Formula & Symmetry & Case & Method & Remark & Result \\
\hline
Ta$_{2}$ScYO$_{8}$ & P2, #3 & - & r2SCAN & - & unit-cell parameter a 4.973 angstrom; b-axis length 5.685 angstrom; lattice constant c 5.201 angstrom \\
OsNbSb & F$\bar{4}$3m, #216 & neutral osmium monovacancy, 24-atom host supercell, chemical potentials taken from the elemental phases & LAK & doubtful: it includes the strain energy of another functional's geometry & formation enthalpy 3.63 eV \\
YZnPS & R-3m & sheet, 2 layers & LDA & - & CBM effective mass 0.11 m_0 \\
Mg2CuAs2O8 & P-1 & - & HSE06 & - & computed largest E$_{g}$ near the Fermi energy 4.137 eV; computed energy gap between occupied and unoccupied states 4.137 eV; largest local magnetic moment (spin contribution) 0.770 Bohr magnetons \\
Al$_{7}$Ag$_{4}$ (100) surface & C2/m, #12 & t$_{film}$ = 9.1 Å & HSE06 & - & computed VBM–CBM gap 0.00 eV \\
CoIrTiSi (110) surface & F$\bar{4}$3m, #216 & t$_{film}$ = 6.3 Å & LDA & not the ground state & DOS within ~0.2 eV of E$_{F}$ 0.708 states/eV per atom; largest local magnetic moment (spin contribution) 0.054 Bohr magnetons; near-E$_{F}$ spin polarization -0.49 % \\
Nb$_{2}$LiNaSe$_{4}$ & P$\bar{3}$m1, #164 & - & r2SCAN & - & mean atomic volume 19.3 Å3/atom \\
NbGeAs & P4/nmm & - & PET-OMat-S (machine-learned potential) & - & mean atomic volume 17.3 Å3/atom \\
AgPd$_{2}$Sc$_{4}$ & R$\bar{3}$m, #166 & - & PBEsol & - & mean atomic volume 19.7 Å3/atom \\
Ti4Rh8Ni3Pd & I4/mmm & - & r2SCAN & - & computed VBM–CBM gap 0.00 eV \\
WTiAs$_{2}$ & Pmc2$_{1}$, #26 & - & PBEsol & - & mean atomic volume 16.2 Å3/atom \\
PdIrBaO$_{6}$ & P312, #149 & neutral interstitial hydrogen atom, 27-atom host supercell, chemical potentials taken from the elemental phases & HSE06 & doubtful: it includes the strain energy of another functional's geometry & formation enthalpy -1.46 eV \\
omega-WB$_{2}$ & - & substitutional tin impurity at the tungsten site, sublattice concentration 1/16 & PBEsol & - & DOS within ~0.4 eV of E$_{F}$ 0.289 states/eV per atom \\
AlPt$_{4}$La$_{2}$Si$_{3}$ & C222, #21 & - & r2SCAN & - & DOS within ~0.4 eV of E$_{F}$ 0.509 states/eV per atom \\
HfSrP$_{2}$ & R3m, #160 & substitutional germanium impurity at the phosphorus site (6-fold site), sublattice concentration 1/14 & r2SCAN+SOC & - & DOS within ~0.4 eV of E$_{F}$ 0.207 states/eV per atom \\
Ga$_{2}$CuSc$_{2}$ & P4/mbm, #127 & neutral scandium monovacancy, 30 atoms per supercell & r2SCAN & - & mean outward NN displacement Δr around the defect 0.003 angstrom; largest host-atom relaxation distance 0.244 angstrom \\
GeSi$_{2}$ (001) surface & Pmna, #53 & film thickness: 8.3 Å, termination: H & PBEsol & - & computed smallest direct gap 1.092 eV \\
AlAg$_{2}$Mn$_{2}$S$_{6}$ & - & film, in (010) orientation,, slab thickness of about 10 Å, indexed in the ordered cell, S atoms nearest the surface replaced with Se & r2SCAN & - & net magnetization 0.54 μB per atom \\
AlCo$_{2}$Si$_{2}$ (10$\bar{1}$0) surface & P$\bar{3}$m1, #164 & t$_{film}$ = 13.5 Å & r2SCAN & - & average distance from each atom to its closest neighbor 2.263 angstrom; distance between the top and bottom atomic planes of the slab 12.25 angstrom; separation of the closest pair of atoms 2.243 angstrom \\
elpasolite CrNaK$_{2}$F$_{6}$ & - & neutral fluorine interstitial, 30 atoms per supercell & RS-DDH & - & computed energy gap between occupied and unoccupied states 6.111 eV; total spin magnetic moment of the cell 8 Bohr magnetons; largest local magnetic moment (spin contribution) 2.583 Bohr magnetons \\
CdSr$_{2}$O$_{3}$ (10$\bar{1}$0) surface & P$\bar{3}$m1, #164 & t$_{film}$ = 9.2 Å & PBEsol & - & EA 2.57 eV \\
In5N2PAs2 & Imm2 & (100) surface, 5.9 Å film & HSE06 & - & computed VBM–CBM gap 1.13 eV \\
AlScN$_{2}$ & P4mm, #99 & neutral aluminum monovacancy (site 2 of 3), 48 atoms per supercell & r2SCAN & - & mean outward NN displacement Δr around the defect 0.143 angstrom; largest host-atom relaxation distance 0.223 angstrom \\
CoFe$_{5}$Mn$_{2}$ (11$\bar{2}$0) surface & P$\bar{6}$m2, #187 & t$_{film}$ = 3.7 Å & HSE06 & - & computed VBM–CBM gap 0.00 eV \\
Sr2ZrAlO6 & Fm-3m & - & HSEsol & - & DOS within ~0.4 eV of E$_{F}$ 0.352 states/eV per atom \\
RhBa$_{2}$ (110) surface & P4$_{2}$/mnm, #136 & t$_{film}$ = 10.1 Å & PBEsol & - & work function φ 2.13 eV \\
BiIrO$_{4}$ & P$\bar{1}$, #2 & neutral iridium antisite on the bismuth site, 36 atoms per supercell & optPBE-vdW & - & DOS within ~0.4 eV of E$_{F}$ 0.538 states/eV per atom \\
NbAuAl & P-6m2 & - & r2SCAN & - & DOS within ~0.2 eV of E$_{F}$ 0.597 states/eV per atom; mean Fermi velocity ⟨v$_{F}$⟩ 2.888 10⁵ m/s \\
Ti$_{4}$LaCa$_{3}$O$_{12}$ & Pm, #6 & substitutional hafnium impurity at the titanium site (site 2 of 2), sublattice concentration 1/8 & PBEsol & doubtful: two programs disagree under PBEsol & substitutional energy -0.43 eV \\
NiPS & P2$_{1}$/c, #14 & - & HISS & - & computed VBM–CBM gap 0.00 eV \\
CuAl2-type FeGe$_{2}$ & - & substitutional lead impurity at the germanium site, sublattice concentration 1/16 & PBEsol & - & substitutional energy 1.50 eV \\
BiPO4 & Cmcm & (100) surface, 7.0 Å film & HSEsol & - & computed smallest direct gap 5.733 eV \\